compound; symmetry; system; theory; remark; result
orthorhombic Hf0.5Zr0.5O2 between TiN(111) electrodes; -; "Zr atom (bonded to 4 O at 2.08 to 2.35 Å and 1 Ti at 3.72 Å; 1.9 Å from the defect's centre; 2.8 Å into the orthorhombic Hf0.5Zr0.5O2 from the electrode's outer plane that the polarization points towards) at an O vacancy (4.4 Å into the orthorhombic Hf0.5Zr0.5O2 from the electrode's outer plane that the polarization points towards) in a stack"; r²SCAN ΔSCF; "atoms' shifts narrowly missed their lab check; one small model of the interface; the stack's own moments are left out; a final state screened by an electron from the metal, up to 1 eV under the poorly screened one; the oxide's binding energies are probably too high"; Zr 3d binding energy relative to gas-phase ZrF4 (solid referenced to the Fermi level, gas to the vacuum level) -10.51 eV
bare Co(0001) surface; -; "C atom (in C2H6Ga; bonded to 3 H and Ga; one of 2 alike) of the adsorbed product of the step GaMe3 → GaMe2* + Me*, coverage 1.19 per nm²"; RPBE ΔSCF on r²SCAN+rVV10 geometries; "not checked against measurements; the product may have lower forms"; chemical shift ΔEb of the C 1s core level, vacuum-referenced by adding the adsorbate-free surface's work function, relative to C bound to 3 H and Ga in an isolated Ga(CH3)3 molecule -1.56 eV
selenium-doped c-BN (F-43m) (Se on 3.12% of N sites, 2.7×10²¹ Se atoms per cm³); -; periodic array of neutral dopants, at the undoped r2SCAN lattice, no spin-orbit coupling; TASK on r²SCAN geometries; not checked against measurements; theoretical undoped host band gap 5.444 eV
Al0.25Ga0.75N coherently grown on (0001)-oriented GaN; -; "N atom (bonded to 4 Ga at 1.93 to 1.97 Å; 4.2 Å from the defect's centre; 1.6 Å into the GaN from the interface at the Ga face (0001) of GaN) at an N vacancy with added H (charge 0; 0.9 Å into the GaN from the interface at the Ga face (0001) of GaN) in a stack"; PBEsol ΔSCF on HSE06 geometries; "atoms' shifts narrowly missed their lab check; one small model of the interface; the alloy is an ordered stand-in"; "N 1s binding energy shift referenced to the average in the interior of defect-free GaN -0.18 eV; N 1s binding energy shift due to initial-state effects, relative to the line averaged over the GaN interior before the defect is introduced -0.10 eV; N 1s final-state shift vs. the average peak position in the interior of the pristine GaN -0.08 eV"
amorphous InZnO_x (In/Zn = 5/1); -; In atom (bonded to 5 O at 2.10 to 2.14 Å), defect-free, quenched sample 7; r2SCAN meta-GGA; "such values missed their lab check, which had only other elements; a learned potential made the glass"; "¹¹⁵In nuclear quadrupole coupling constant (C_Q) 280 MHz; asymmetry ηQ of the quadrupole coupling tensor 0.16"
an As dangling bond (backed by two Ga) near the interface of Al2O3 on As-terminated GaAs(001); -; 0.7 Å into the GaAs from interface 1, the upper As-terminated (001) face of GaAs against Al2O3, total charge -1, reaction: As-H + H in a bond of the channel → bare As + H2; HSE06 hybrid DFT; "one path at one site in one model; the bonds that change differ from those named; the H2 is bound to the site; an end point may not be fully relaxed; more than one step, with one saddle converged; the path dips below its end; not checked against measurements"; Ea,rev 0.53 eV
monoclinic Ga2O3; -; substitutional titanium impurity at the gallium site (Ti(Ga)), on the Ga site with 6 O neighbours at a mean 2.00 Å, net spin 0 μB at charge +1 and 1 μB at charge 0; HISS; this method missed its lab check; "(+/0) defect level above the top of the valence band 3.74 eV; (+/0) defect level below the bottom of the conduction band 1.65 eV"
HfO2; Pca21; F on O's site next to La on Hf's site, charge +1, spin 1/2, on the O site with 3 Hf at a mean 2.10 Å, about C1 symmetry; r²SCAN on HSE06 geometries; "a lower, rearranged state exists; the electron may be partly the host's own"; "total spin population on the F atoms 0.00 electrons; total spin population on the Hf atoms -0.02 electrons; total spin population on the La atoms 0.03 electrons; total spin population on the O atoms 0.99 electrons"
O-deficient, C-doped monoclinic HfO2 (P21/c), 3.12% of anion sites holding C and 3.12% of O sites empty for charge neutrality; -; stress-free, Hf32C2O60 cell; r²SCAN+rVV10; -; "mean atomic charge of Hf from Bader analysis 2.68 e; mean atomic charge of C from Bader analysis -1.93 e; mean atomic charge of O from Bader analysis -1.36 e"
diffusion of the pair of substitutional Mo and a vacancy on Al sites along the (211) twin boundary in θ-CuAl2; -; -; r2SCAN meta-GGA; not checked against measurements; segregation energy referenced to the identical defect in bulk CuAl2 (negative values favor segregation) -0.70 eV
adsorbate-free rutile-type GeO2(110); -; ordered monolayer of the phosphonic acid C4H11O3P (R-PO(OH)2 → RPO3H* + H*, R = butyl, H* on a surface anion), 3.74 molecules per nm², 2 per cell; optB88-vdW on rev-vdW-DF2 geometries; "this kind of calculation missed its lab check; sensitive to the slab's thickness; such changes were mostly too negative; a proton has passed between the heads, so the equation gives their average form"; surface-dipole contribution to the work function change on coating (vacuum-level step, no band bending) -2.21 eV
alpha-Al2O3; R-3c; complex formed by a substitutional hafnium impurity at the aluminum site and a substitutional nitrogen impurity at the oxygen site (Hf(Al)–N(O)), charge -1, spin 1/2, about C1 symmetry, nucleus: O with 3 Al at 1.79 to 1.99 Å and 1 Hf at 2.08 Å, 2.08 Å from the atom with the most spin; HSE06 hybrid DFT; -; "a_iso(¹⁷O) 2.48 MHz; ¹⁷O anisotropic HFCC A_aniso (A∥ = A_iso + 2A_aniso) -5.75 MHz; atomic spin population (Voronoi partitioning) 0.071 electrons; site-projected net spin of p character (PAW sphere) 0.013 electrons"
Si vacancy with added 2 H near the interface of HfO2/SiO2 on Si(001); -; 3.0 Å into the Si from interface 1, the upper (001) face of Si against SiO2; HSE06 hybrid DFT; "one site in one model; a nearby site is lower; a lower state of another sort isn't counted; not checked against measurements"; "total binding energy with respect to 2 isolated H atoms (positive = stable), with the charge state held at +1 6.20 eV; total binding energy with respect to 2 isolated H atoms (positive = stable), with the charge state held at 0 6.35 eV; total binding energy with respect to 2 isolated H atoms (positive = stable), with the charge state held at -1 6.02 eV; E_bind (positive = bound) referenced to 2 H atoms in vacuum, EF = EV of Si 6.25 eV; binding energy vs. 2 free H atoms (bound if > 0), Fermi energy at the centre of the Si gap 6.35 eV"
the reaction NiCp(NO)* → Ni(Cp)* + NO* on Si-terminated NiSi2(111) precovered with 7.8 Cl per nm²; -; 1.15 nm² cell; harmonic transition-state theory on r²SCAN+rVV10//rev-vdW-DF2; "the same calculation in rev-vdW-DF2 missed its lab check on clean surfaces' barriers; an adsorbed state may be short-lived; the surface itself rearranges; the layer rearranges into a higher form than its reference, and a lower one may exist; only an estimate, as no saddle converged; may be too fast, as any rise to the separated fragments isn't counted"; "log10(k1/s⁻¹), forward step, T = 200 °C 1.4; log10(k1/s⁻¹), forward step, T = 300 °C 2.9; log10(k1/s⁻¹), forward step, T = 400 °C 4.0"
first transition state in the aqueous cleavage of the Si-P bond of SiH2(OH)-PH2 (a cluster model of phosphorus-doped silicon) by NH2O⁻; -; "3 further explicit waters, etchant at 1 mol/L, associative path; at this point: Si-O forms"; B3LYP-D4/C-PCM; -; "Si–P distance to the leaving group 2.269 Å; abs(ν_imag) 72 1/cm; Si-O distance (forming bond) 2.495 Å; attack angle relative to the bond to the leaving group 77 degrees"
CH3CH2I* → CH2CH2I* + H* on Mo(110) precovered with 5.3 I/nm²; -; 1.12 nm² cell; RPBE//rev-vdW-DF2; "the barrier may be too high, as the path starts above the reactants' lowest state; any barrier to entering the layer is left out; the saddle is mainly another motion than the bond's breaking; further bonds break past the saddle"; ETS − E(gas-phase reactant) 1.19 eV
h-BN; -; complex formed by a substitutional magnesium impurity at the boron site and a nitrogen-on-boron antisite (Mg(B)–N(B)), at the measured lattice, charge +1, atom: Mg with 4 N at 1.88 to 2.16 Å, part of the defect; HSE06 ΔSCF on r²SCAN geometries; "such values missed their lab check, which had only other elements; the frozen core may make Mg's shifts 10 to 20% too large"; Mg 2p XPS chemical shift vs. Mg on the B site (q = -1) 2.71 eV
trivalent silicon defect bonded to three oxygen atoms near the SiO2/Si(001) interface in model 4; -; 3.3 Å into the amorphous SiO2 from interface 1, total charge 0, reaction: Si• + HF → Si-F + H; r2SCAN meta-GGA; "one path at one site in one model; the released atom ends up bonded, not free; the reactants have a lower arrangement; not checked against measurements"; activation energy of the forward reaction 0.58 eV
reaction Ru(EtCp)2* → Ru(cyclo[C(CHCH3)CHCHCHCH])(EtCp)* + H* on Al-terminated RuAl(100) precovered with 1.2 (EtCp) per nm²; -; 1.61 nm² cell; optB88-vdW//rev-vdW-DF2; "the same calculation in rev-vdW-DF2 missed its lab check on clean surfaces' barriers; the layer rearranges into a higher form than its reference, and a lower one may exist; the search may have missed a lower arrangement of the layer"; "transition-state energy relative to the adsorbed reactant 1.58 eV; ETS − E(gas-phase reactant) 0.43 eV; transition-state energy relative to that on the clean surface, both referenced to the gas phase 0.04 eV"
F-43m CdTe host with antimony incorporated at 3.12% of the tellurium lattice positions (4.5×10²⁰ cm⁻³); -; periodic array of neutral dopants, at the undoped r2SCAN+rVV10 lattice, no spin-orbit coupling; TASK on r²SCAN geometries; "not checked against measurements; the mass is rough, as the band is strongly mixed"; band velocity renormalization v/v_undoped at the Fermi surface (corrected for Brillouin-zone folding) 0.98
Ru(0001)-p(2×2)-O (θ = 1/4, hcp sites); -; "surface O atom (bonded to 3 Ru, and to Hf of the adsorbate; 0.1 Å above the adsorbate-free surface's top heavy atom) beside intact adsorbed Hf(OtBu)4, coverage 0.57 per nm²"; r²SCAN+rVV10; a bond of the surface opens; "O-Ru bond length (min) 2.05 Å; longest O–Ru bond length 2.06 Å; length of the O-Hf bond to the adsorbed species 2.17 Å"
aqueous oxidation of the Si-Ge bond of Si(OH)2-Ge on an edge of a ten-atom cage cut from silicon and capped with H, as on a (100) face, with Si elsewhere (a cluster model of SiGe) by HO2⁻; -; 3 further explicit waters, etchant at 1 mol/L, multistep oxidation; PBE0-D3(BJ)/SMD//B3LYP-D4; "this method missed its lab check; ωB97M-V's barriers for Ge and SiGe are far above those from measured etch rates"; "largest free energy barrier at 25 °C measured from the reactants or any preceding minimum 50.1 kJ/mol; log10 of the per-bond transition state theory rate in s⁻¹ at 25 °C in 1 M etchant 4.0"
Ta3N5 (amorphous); -; reaction Ta-N + H2 → Ta-H + H-N of one molecule with one Ta-N bond, mean over 3 typical bonds; r²SCAN on r²SCAN+rVV10 geometries; "the same calculation in r2SCAN+rVV10 missed its lab check on reaction energies; a learned potential made the glass; the search is unsure in glasses with a metal; many such bonds gave no path; at some sites the attacked bond doesn't fully break"; reaction energy relative to the gas-phase molecule and the pristine glass (negative = exothermic) 0.93 eV
MFM capacitor at V = 0 (film: Pca21 HfO2 (111), both electrodes: Ru (0001)); -; 6 cation planes thick, hcp Ru strained to fit the film, abrupt single-domain model, polarization counted from cubic fluorite, with 1/2 O removed for each outermost cation at its top interface, polarized toward the top interface; r²SCAN+rVV10; the same calculation in HSE06 missed its lab check; "electron Schottky barrier height with polarization pointing away from the interface 2.00 eV; φBn at the interface where P points from the film into the electrode 1.84 eV; hole barrier height for polarization directed away from the interface 2.92 eV; hole SBH at the interface on the head side of the polarization vector 3.09 eV"